Simulation summary

Task: estimate the ωB97M-V/C-PCM//B3LYP-D4 result for the oxidation of SiF<sub>3</sub>–GeH<sub>3</sub> (SiGe model cluster) at the Si–Ge bond by CH3COOOH(aq) (1 M etchant, 3 extra explicit solvent waters, competing path to the lowest found, oxidation in multiple steps) (remark: this method missed its lab check; ωB97M-V's barriers for Ge and SiGe are far above those from measured etch rates).
Answer: maximum Gibbs energy rise from the reactants or any minimum to a later transition state at 25 °C 65.6 kJ mol⁻¹

Q: What does HSE06-D3(BJ)//r²SCAN+rVV10 give for the reaction NH2* + EtSH → SEt* + NH3 (EtSH = ethanethiol) on amorphous Si3N4 with 4.3 NH2 and 4.3 NH per nm² (1.16 nm² cell) (remark: r2SCAN+rVV10 missed its lab check on barriers; its edge-sharing tetrahedra may be unusually reactive; one patch of a glass that a learned potential made; the slab has a lower form)?
A: The barrier height measured from the adsorbed state is 1.07 eV and the transition-state energy relative to the separated reactants is 0.31 eV.

Task: estimate the ωB97M-V/C-PCM//B3LYP-D4 result for the aqueous cleavage of the Si-O bond of SiF3-OB(OH)2 (a cluster model of borosilicate glass) by water (helped by H3PO4) (3 further explicit waters, etchant at 1 mol/L, associative path) (remark: this method missed its lab check).
Answer: maximum Gibbs energy rise from the reactants or any minimum to a later transition state at 25 °C 57.7 kJ mol⁻¹ and common logarithm of the transition-state theory (TST) rate per bond per second in 1 molar etchant at 25 °C 2.7

Task: estimate the r²SCAN result for a Ga atom (neighbours O at 1.89, 1.91, 1.92, 1.95 and 1.96 Å; nearest metal Ga at 2.93 Å; 4.8 Å from the defect) at an O vacancy (charge +1; the missing O was bonded to 1 In and 3 Ga; nearest metals Ga at 1.8 Å, Ga at 1.8 Å, Ga at 2.3 Å, In at 2.8 Å and Ga at 3.1 Å) in amorphous In-Ga-O with In:Ga = 1:2 (remark: not checked against measurements; a learned potential made the glass; this method's Ga and In couplings were 30 to 70% too small in two measured radicals; the isotropic part lacks core polarization; this form is never the stable one in HSE06).
Answer: A<sub>iso</sub>(⁶⁹Ga) 46.5 MHz, principal value of A(⁶⁹Ga) with the smallest magnitude 44.5 MHz, gallium-69 principal hyperfine parameter A of intermediate magnitude 44.8 MHz and principal ⁶⁹Ga HFCC (largest in magnitude) 50.3 MHz

Q: What does RPBE on rescaled r²SCAN geometries give for iridium oxide (IrO<sub>2</sub>) in P4<sub>2</sub>/mnm?
A: The E<sub>form</sub> is -0.6 eV/atom.
Experimentally, it has a formation enthalpy of -242.7 kJ/mol (298.15 K).

Q: What does HSE06-D3//r²SCAN+rVV10 give for Co<sub>2</sub>(CO)<sub>8</sub> adsorbate on a hydroxylated α-Al<sub>2</sub>O<sub>3</sub>(0001) surface with a bridging OH coverage of 15.3 per nm² (associative (non-dissociative) adsorption at 0.73 nm⁻²) (remark: not checked against measurements)?
A: The binding energy to the surface (negative if bound) is -0.71 eV.

Q: What does PBEsol ΔSCF on HSE06 geometries give for a Hf atom (bonded to 6 O at 2.02 to 2.29 Å; 2.2 Å from the defect's centre; 5.0 Å into the amorphous HfO2 from the interface) at an O vacancy (charge +2; 5.8 Å into the amorphous HfO2 from the interface) in a stack of amorphous InGa<sub>3</sub>Zn<sub>2</sub>O<sub>8</sub> with an amorphous HfO<sub>2</sub> overlayer (remark: atoms' shifts narrowly missed their lab check; one small model of the interface; the frozen core made Hf's shifts 21% too large in test molecules)?
A: The ΔBE(Hf 4f) vs. the interior mean of defect-free amorphous HfO<sub>2</sub> is 0.15 eV, the Hf 4f binding energy shift due to initial-state effects, relative to the line averaged over the interior of the amorphous HfO<sub>2</sub> before the defect is introduced is 0.13 eV and the screening contribution to the Hf 4f binding-energy shift with respect to the average inside the a-HfO<sub>2</sub> without the defect is 0.02 eV.

Q: What does optB88-vdW//rev-vdW-DF2 give for the reaction AlH(CH3)I* → AlHI* + CH3* on Al-terminated γ-TiAl(110) (remark: this method puts whole depositions too far uphill)?
A: The Δ<sub>r</sub>E for separately adsorbed species is 0.35 eV.

Task: estimate the HSE06 ΔSCF on r²SCAN+rVV10 geometries result for a surface Zr atom (bonded to 7 O, and to F of the adsorbate; 0.9 Å below the adsorbate-free surface's top heavy atom) beside reacted XeF2 (split into Xe (with no bond to the surface) and 2 × F (on Zr)) on monoclinic ZrO<sub>2</sub>(-111) hydroxylated to 4.5 bridged OH groups/nm² (adsorbed at an areal density of 0.75/nm²) (remark: its lab check passed, but had no case like this; its calibration, in a metal, may not carry over; other products may be lower; less sure for a transition metal in a compound).
Answer: binding energy E<sub>b</sub> of the zirconium 3d5/2 level with respect to the vacuum level of the surface without adsorbates (calibrated to one measured line) 186.48 eV

Q: What does rev-vdW-DF2 give for an ordered monolayer of the carboxylic acid C13H10O2 (R-COOH → RCOO* + ½ H2, R = biphenyl-4-yl) on bare Cu(111) (4.55 molecules per nm², 2 per cell) (remark: not checked against measurements)?
A: The monolayer formation energy per molecule from the uncoated substrate and the vapor (negative values favorable) is -1.27 eV, the areal reaction energy ΔE/A (uncoated surface and gas as reference, ΔE < 0 favorable) is -5.8 eV/nm² and the bare-substrate work function is 5.07 eV.

Q: What does B2GP-PLYP-D3(BJ)//ωB97X-D3(BJ) give for the gas-phase dissociation GaCl3(NHMe2) → GaCl2(NHMe2) + Cl (remark: not checked against measurements)?
A: The BDE(0 K) is 4.55 eV.

Task: estimate the r²SCAN+rVV10 result for pyridine adsorbed on Si0.5Ge0.5(100), with OH on each dimer's Si and H on its Ge, on alternate sides of the row (coverage 0.82 per nm², intact) (remark: not checked against measurements; one random arrangement of the alloy).
Answer: binding energy to the surface (negative if bound) -0.79 eV